Computed values

| Compound | Space group | Theory | Calculated band gap Eg [eV] |
|---|---|---|---|
| Cu2InAlSe2S2 | P1 | r2SCAN | 0.9 |